Simulation summary

Formula & Space group & Case & experiment & Functional & Remark & Result \\
\hline
trigonal LaAcO$_2$S & No. 156 & - & - & r2SCAN+rVV10 & - & formation enthalpy -3.47 eV per atom \\
tetragonal SrZn$_3$S$_4$ & No. 121 & - & - & r2SCAN+rVV10 & - & compression modulus 54 GPa \\
In3Ga3Al2As8 & I-43m & - & - & r2SCAN+rVV10 & - & formation enthalpy -0.44 eV per atom \\
monoclinic SbAs$_3$Te$_6$ & No. 11 & - & - & r2SCAN+rVV10 & - & ρ 5.90 g cm⁻³; ΔE vs. competing phases 31 meV/atom; crystal binding energy relative to isolated atoms 2.71 eV per atom \\
orthorhombic Mg$_2$SnO$_4$ & No. 62 & - & - & HSE06 & - & calculated band gap 3.63 eV \\
orthorhombic ZnBeS$_2$ & No. 33 & - & - & r2SCAN & - & pressure coefficient of the mean refractive index 3.15 10⁻³ per GPa; max. stress optical coefficient (SOC) 7.81 per TPa; maximum acousto-optical figure of merit n⁶p²/(ρv³) for longitudinal sound waves 1.22 10⁻¹⁵ s³/kg; maximum Brillouin figure of merit n⁷p²/(ρv) 124.7 10⁻⁹ m² s/kg \\
tetragonal BaTa$_{16}$Ru$_9$ & No. 129 & - & - & r2SCAN & the magnetic order is undecided & site magnetic moment (max.) 0.23 μ_B; magnetisation μ$_{0M}$ 0.02 T; unsigned degree of spin polarisation at E$_F$ 31 %; magnetic energy difference ΔE = E$_{other}$ − E$_{FM}$ (lowest-energy other order) -3 meV per magnetic atom \\
triclinic PbBiVO$_5$ & No. 2 & - & - & HSE06 & - & calculated direct gap E$_g$^dir 3.89 eV \\
rhombohedral La$_2$Ru$_3$Os & No. 166 & (10-11) face & - & r2SCAN & on (10−11), next to La and Ru & final-state energy for CH$_4$ dissociation onto adjacent sites (r2SCAN) -0.70 eV \\
triclinic Cu$_3$ZnGa$_2$Si$_5$AsP$_{12}$ & No. 1 & - & - & r2SCAN & - & calculated direct gap E$_g$^dir 1.04 eV \\
hexagonal Co$_7$Ni & No. 187 & - & - & r2SCAN & - & ρ 9.21 g cm⁻³; ΔE vs. competing phases 19 meV/atom; crystal binding energy relative to isolated atoms 4.71 eV per atom; N(E$_F$) 0.74 per eV per atom \\
rhombohedral GeSi$_4$As & No. 166 & - & - & r2SCAN+D4 & - & compression modulus 51 GPa \\
AgInSeS & I212121 & - & - & r2SCAN+rVV10 & - & formation enthalpy -0.53 eV per atom \\
monoclinic Bi$_{16}$Ti$_{14}$RuWO$_{56}$ & No. 5 & - & - & r2SCAN & - & ρ 7.52 g cm⁻³; ΔE vs. competing phases 40 meV/atom; crystal binding energy relative to isolated atoms 5.43 eV per atom \\
tetragonal Pt$_4$Zn$_3$Al & No. 123 & - & - & r2SCAN & - & cell volume per atom 14.2 Å^3/atom \\
Co4Si3B & R3 & (11-20) surface, slab: large & - & learned potential, on a structure that it relaxed and DFT didn't & - & E$_{ads}$ of H$_2$O (MLIP energy and geometry, no DFT relaxation) -0.40 eV; E$_{ads}$ of NH$_3$ (MLIP energy and geometry, no DFT relaxation) -0.92 eV; H$_2$O adsorption energy minus NH$_3$ adsorption energy from a machine learning potential on its own optimised structure without DFT reoptimisation 0.52 eV \\
Ba7BiCu4Ir4O24 & Pc & - & - & r2SCAN+U & - & cell volume per atom 13.3 Å^3/atom \\
rhombohedral AlTa$_4$S$_8$ & No. 160 & (01-12) face & - & r2SCAN & on the S side of (01−12), C next to Ta, H to S & final-state energy for CH$_4$ dissociation onto adjacent sites (r2SCAN) 1.25 eV \\
tetragonal Mg$_2$ZnBeTe$_4$ & No. 121 & - & - & r2SCAN & - & cell volume per atom 29.4 Å^3/atom \\
rhombohedral ScIrS$_3$ & No. 148 & Mg$_\text{Sc}$ & - & derived from HSE06 and from a hydrogen-like model (on r2SCAN's band mass) & - & energy separation between the dopant's acceptor level and the closer band edge 0.03 eV \\
rock-salt MgSe & No. 225 & - & MgSe (zincblende, F-43m): band gap 4.0 eV & HSE06 & - & calculated band gap 2.67 eV \\
tetragonal Cd$_2$(SO$_4$)S & No. 122 & - & - & HSE06 & - & calculated band gap 4.11 eV \\
tetragonal BaRuSi & No. 129 & - & - & r2SCAN, with faces that a learned potential relaxed and DFT didn't & - & 5 nm particle formation energy from slabs optimized with a machine learning potential rather than DFT -0.451 eV per atom \\
orthorhombic MnSn & No. 62 & - & - & r2SCAN & - & magnetization M 0.00 μ_B/atom \\